Compound	Symmetry	Case	Theory	Remark	Result
amorphous 2:1:2 indium-gallium-zinc oxide	-	Zn atom (neighbours O at 1.92, 1.97 and 2.14 Å; H at 1.61 Å; nearest metal Ga at 2.97 Å; 1.61 Å from the defect) at an O vacancy holding one H (charge -1; as H on metal; the missing O was bonded to 1 In, 1 Ga and 1 Zn; nearest metals Ga at 1.5 Å, Zn at 1.9 Å, In at 2.0 Å, Zn at 3.4 Å and Zn at 3.7 Å)	HSE06 on r2SCAN geometries	such values missed their lab check; a learned potential made the glass; it may ionize in a larger cell; metals trap two of the electrons, and in HSE06 such forms are almost never as stable as charge +1	quadrupole coupling C_Q of ⁶⁷Zn 28.7 MHz; field-gradient asymmetry η 0.38
a single Au adatom on Ta(110) under 1.5% of biaxial tension	-	-	GGA-PBEsol	not checked against measurements	hopping diffusion barrier in the easiest direction 0.418 eV
hydroxylated α-cristobalite SiO₂(101) (4.9 OH/nm², single silanols)	-	etch step (*O)3SiF + HF(g) → (*O)2SiF2 + *OH (HF breaking the Si-O back bond; biaxially strained by +4%), simulation cell of 1.76 nm²	HSE06-D3(BJ)//r2SCAN+rVV10 with a CCSD(T) cluster correction	r2SCAN+rVV10 missed its lab check on barriers; a higher saddle may lie on the way	activation barrier (from the adsorbed state) 1.81 eV; transition-state energy (relative to the separated reactants) 1.08 eV; reverse barrier 1.31 eV
bond cleavage in N₂H₄* yielding NH₂NH* and H* on the (101̄5) facet of Ru after preadsorption of 1.8 C5H4Et per nm²	-	in-plane cell area 1.69 nm²	RPBE//rev-vdW-DF2	the clean surface's cell may differ in width	energy of the transition state less that on the clean surface, both relative to the gas 0.73 eV
TiSi(s) growth from the gas-phase reactants TiI₄ + 2 SiH₃N(CH₃)₂ with SiI₄, 2 HN(CH₃)₂ and 2 H₂ as gaseous by-products	-	-	ωB97M(2) with measured sublimation enthalpies and rev-vdW-DF2's formation energy of the solid	the same calculation in ωB97M-V missed its lab check	reaction enthalpy at 298 K 0.51 eV
tetragonal Hf₀.₅Zr₀.₅O₂:Sr,Nb (P42/nmc, 6.25% Sr and 12.5% Nb relative to all cations)	-	fully relaxed, single Hf₁₃Zr₁₃Nb₄Sr₂O₆₄ SQS	r2SCAN+rVV10	the tetragonal cell is distorted, and is tetragonal only on average	mean Bader charge of Nb 2.86 e; mean Bader charge of Hf 2.73 e; mean Bader charge of Zr 2.69 e; mean Bader charge of Sr 1.60 e; mean Bader charge of O -1.33 e
amorphous 2:1:3 indium-gallium-zinc oxide	-	Zn atom (neighbours O at 1.96, 1.99 and 1.99 Å; H at 1.65 Å; nearest metal Zn at 2.81 Å; 1.65 Å from the defect) at an O vacancy holding two H (charge +2; as one H on metal and a hydroxyl; the missing O was bonded to 1 Ga and 3 Zn; nearest metals Zn at 1.9 Å, Zn at 2.0 Å, Zn at 2.3 Å, Ga at 3.1 Å and Zn at 3.4 Å)	r²SCAN	not checked against measurements; a learned potential made the glass; without the cell's charged background, about 0.2 eV higher per unit of positive charge; with the core hole its sign may differ	initial-state Zn 1s binding-energy shift (relative to its element's mean in the defect-free film) 0.22 eV; initial-state Zn 1s binding-energy shift (relative to the same atom without the defect) 0.57 eV
argutite (germanium(IV) oxide)	-	Hg substitutional on Ge (HgGe), charge 0, spin 1, about D2h symmetry, nucleus: O with 3 Ge at 1.87 to 1.91 Å, 4.45 Å from the atom with the most spin, mean of 8 alike	HSE	-	isotropic ¹⁷O hyperfine coupling a -1.15 MHz; axial ¹⁷O hyperfine coupling b (A∥ = a + 2b) -1.22 MHz; quadrupole coupling eQVzz/h of ¹⁷O 8.00 MHz; field-gradient asymmetry η 0.11; net spin on the atom (in its Voronoi cell) 0.012 electrons; net p spin on the atom (in its PAW sphere) 0.011 electrons
RuF₂(a) → RuF(a) + F(a) on RuAl(110)-Al/Ru	-	-	RPBE//rev-vdW-DF2	this method puts whole depositions too far uphill	reaction energy (each species adsorbed separately) -0.23 eV
amorphous InZnO_x (In/Zn = 5/1)	-	In atom (bonded to 6 O; 2.81 Å from the defect) at interstitial H (charge +1; as a hydroxyl; nearest metals In at 2.4 Å, In at 2.6 Å, Zn at 2.8 Å, In at 2.8 Å and In at 2.8 Å)	LAK on r2SCAN geometries	such values missed their lab check, which had only other elements; a learned potential made the glass	quadrupole coupling C_Q of ¹¹⁵In 166 MHz
HF₂⁻-mediated Si–Ge bond breaking with NH₄⁺ participation in the SiGe model compound Si(GeH₃)₂(OH)-GeH₃ in water	-	explicit solvation by 3 extra waters, 1 molar etchant in preassociated form, associative channel	ωB97M-V/C-PCM//B3LYP-D4	this method missed its lab check; no saddle was found, so a constrained structure stands in for it	Gibbs energy of the second transition state relative to the separated reactants (Si-Ge breaks, 25 °C) 65.2 kJ/mol
N2H4 adsorbed on Mo(110) precovered with 1.1 C6H6 per nm²	-	1.75 nm² cell	RPBE//rev-vdW-DF2	the same calculation in rev-vdW-DF2 missed its lab check on clean surfaces; the clean surface's cell may differ in width	change in adsorption energy from the clean surface (positive if weaker) 0.28 eV
amorphous 5:1:6 indium-gallium-zinc oxide	-	O atom (bonded to 2 In and 2 Zn; 3.82 Å from the defect) at interstitial H (charge -1; as a hydroxyl; nearest metals In at 2.7 Å, Zn at 2.7 Å, Ga at 2.8 Å, Zn at 2.8 Å and Zn at 3.3 Å)	HSE06 on r2SCAN geometries	such values missed their lab check; a learned potential made the glass; it may ionize in a larger cell; metals trap two of the electrons, and in HSE06 such forms are almost never as stable as charge +1	quadrupole coupling C_Q of ¹⁷O -2.26 MHz
β-gallium sesquioxide	-	Ni substitutional on Ga (NiGa), Ga_oct site, defect charge +1	r²SCAN	-	on-site force constant of Ni (softest direction) 27.7 eV/Å²; on-site force constant of Ni (intermediate direction) 32.2 eV/Å²; on-site force constant of Ni (stiffest direction) 32.4 eV/Å²
amorphous 10:1:1 indium-gallium-zinc oxide	-	In atom (bonded to 5 O at 2.00 to 2.31 Å), defect-free, melt-quenched sample 7	r²SCAN	such values missed their lab check, which had only other elements; a learned potential made the glass	quadrupole coupling C_Q of ¹¹⁵In -351 MHz; field-gradient asymmetry η 0.36
amorphous InGaO_x (In/Ga = 1/5)	-	Ga atom (bonded to 4 O at 1.80 to 1.89 Å), defect-free, melt-quenched sample 3	HSE06 on r2SCAN geometries	such values missed their lab check; a learned potential made the glass	quadrupole coupling C_Q of ⁷¹Ga 18.1 MHz
GaF₃ (011̄2) facet at its site of sixfold coordination	-	reaction Ga* + 3 F* + 3 Hacac(g) → Ga vacancy + Ga(acac)3(g) + 3 HF(g) at a top Ga atom (originally bonded to 6 F), surface area of 2.01 nm² per cell	ωB97M-V//r2SCAN+rVV10	r2SCAN+rVV10 missed its lab check on which materials etch	overall reaction energy per atom removed 3.01 eV
dissociation of adsorbed cyclo[CH₂CH₂CH₂CH₂CH₂CH₂CHCH] into cyclo[CH₂CH₂CH₂CHCH₂CH₂CHCH]* and H* on Ir(100)	-	-	RPBE//rev-vdW-DF2	-	activation barrier from the adsorbed reactant 1.21 eV; energy of the transition state relative to the gas-phase reactant 0.61 eV
amorphous InGaO_x (In/Ga = 1/1)	-	Ga atom (with a share of the trapped electrons; neighbours O at 1.89, 1.89 and 1.96 Å; nearest metal Ga at 2.66 Å; 1.53 Å from the defect) at an O vacancy (charge 0; the missing O was bonded to 3 Ga; nearest metals Ga at 1.5 Å, Ga at 1.6 Å, Ga at 2.4 Å, In at 3.4 Å and Ga at 3.4 Å)	HSE06 on r2SCAN geometries	such values missed their lab check; a learned potential made the glass; the sign means little, as η is near 1	quadrupole coupling C_Q of ⁷¹Ga -15.4 MHz; field-gradient asymmetry η 1
niobium(III) nitride	P6̄m2	tin impurity atoms dissolved, Δμi ≤ 0 and vacancy E_f ≥ 0 as the only bounds on the rich limits, no limits from other compounds	PBEsol on r2SCAN geometries	the same calculation in r2SCAN missed its lab check; this route is in doubt	equilibrium activation energy of diffusion by N vacancies, from its most stable site (Nb-rich) 8.63 eV; equilibrium activation energy of diffusion by N vacancies, from its most stable site (N-rich) 16.61 eV
(Li, Al) co-doped layered hexagonal ZnO with 4.17% Li and 4.17% Al on the cation sites, layers held flat	-	fully relaxed, single Zn₄₄Li₂Al₂O₄₈ SQS	GGA-PBEsol	not checked against measurements	lattice constant a 3.399 Å; lattice constant c 4.460 Å
step Mo(CO)₂* → Mo(CO)* + CO* on the tetragonal polymorph of MoSi₂, (110) facet, Mo/Si-terminated	-	-	harmonic transition-state theory on r2SCAN+rVV10//rev-vdW-DF2	the same calculation in rev-vdW-DF2 missed its lab check on barriers	log10 of the forward rate constant in s⁻¹ (200 °C) 4.8; log10 of the forward rate constant in s⁻¹ (300 °C) 6.2; log10 of the forward rate constant in s⁻¹ (400 °C) 7.3; log10 of the backward rate constant in s⁻¹ (300 °C, per site at unit coverages) 10.6
gallium mononitride	P6₃mc	interstitial hydrogen at an a-type threading edge dislocation (TED), Burgers vector 1/3⟨11-20⟩, line along [0001], glide plane (1-100), core structure: 8 ring, one defect per 10.4 Å of line	HSE06 on r2SCAN geometries	the same calculation in r2SCAN missed its lab check in Si; the clean core has a lower form, which was corrected for; the core shifts or is rebuilt, so it depends on the defects' spacing	binding energy to the dislocation (positive if they attract, Fermi level 0.65 eV above the valence band) 2.60 eV; binding energy to the dislocation (positive if they attract, Fermi level 2.84 eV above the valence band) 4.02 eV
surface reaction SiH₃Cl* → SiH₃* + Cl* on silicon-terminated CoSi₂(111) precovered with 3.4 acac/nm²	-	1.49 nm² cell, acac: acetylacetonate	harmonic transition-state theory on r2SCAN+rVV10//rev-vdW-DF2	the same calculation in rev-vdW-DF2 missed its lab check on clean surfaces' barriers; the layer has a lower arrangement that the search missed; the surface itself rearranges; the layer rearranges into a higher form than its reference, and a lower one may exist; only an estimate, as no saddle converged	log10 of the forward rate constant in s⁻¹ (200 °C) 3.0; log10 of the forward rate constant in s⁻¹ (300 °C) 4.3; log10 of the forward rate constant in s⁻¹ (400 °C) 5.3; log10 of the reaction probability per collision from the gas (300 °C, if the layer doesn't block it) -8.7